Simulation summary

HSE06 (partly with r2SCAN force constants) + T-matrix and Boltzmann transport gives a Ti$_{In}$ center in ZnInGaO$_{4}$ [R3m] (ordered model, charge +1, no free-carrier scattering, 1e20 defects/cm³) (remark: the same calculation in r2SCAN missed its lab check on dopants that give free carriers; the defect's scattering is probably a little low; the real, disordered material conducts heat much less well) a mean phonon-defect scattering rate τ⁻¹ at 1.5 THz from the force-constant perturbation V$_{K}$ alone of 0.62 ns⁻¹.
HSE06 (partly with r2SCAN force constants) + T-matrix and Boltzmann transport gives interstitial Si in alpha-Ga2O3 [R-3c] (charge +4, no free-carrier scattering, 1e20 defects/cm³) (remark: the same calculation in r2SCAN missed its lab check on dopants that give free carriers; the defect's scattering is probably a little low) a mean phonon-defect scattering rate τ⁻¹ at 1.5 THz from the force-constant perturbation V$_{K}$ alone of 16 ns⁻¹, a mean phonon-defect scattering rate τ⁻¹ at 2 THz from the force-constant perturbation V$_{K}$ alone of 54 ns⁻¹, a mean phonon-defect scattering rate τ⁻¹ at 3 THz from the force-constant perturbation V$_{K}$ alone of 320 ns⁻¹, a mean phonon-defect scattering rate τ⁻¹ at 4 THz from the force-constant perturbation V$_{K}$ alone of 200 ns⁻¹, a mean phonon-defect scattering rate τ⁻¹ at 6 THz from the force-constant perturbation V$_{K}$ alone of 200 ns⁻¹ and a mean phonon-defect scattering rate τ⁻¹ at 8 THz from the force-constant perturbation V$_{K}$ alone of 260 ns⁻¹.